First-principles data

- orthorhombic Cs₂Te₃ (No. 36): DFT (LDA) calculated smallest direct gap 0.504 eV
- Al3Ga3N4As2 (Amm2), at 10 GPa: DFT-PBEsol lattice constant a 3.996 Å, lattice constant b 3.082 Å, lattice constant c 26.25 Å, density 5.095 g/cm³, mean distance to the nearest neighbour 1.980 Å, shortest distance from As to its first shell of neighbours 2.371 Å
- Ge2Mn2O5 (P-3m1): rev-vdW-DF2 net moment 0.6 μB/atom
- CsCl-type YZn: DFT-PBEsol lattice constant a 3.518 Å, density 5.886 g/cm³, mean distance to the nearest neighbour 3.046 Å; vs expt.: a = 3.577 Å (CsCl type, 298 K)
- rhombohedral ordered Hf₀.₅Zr₀.₅C (No. 166), (0001) in-plane biaxial strain of -0.5%: DFT-PBEsol strain normal to the (0001) plane 0.291 %
- Ti₃C₂ MXene (No. 194), at a pressure of 4 GPa: DFT-PBEsol change in volume -2.481 %
- tetragonal GeZrO₄ (No. 125): DFT-PBE mean electron mass 1.04 m_e
- Ti2SiGe (C2/m), -1.2% biaxial strain in the (010) plane: RPBE calculated band gap 0.0 eV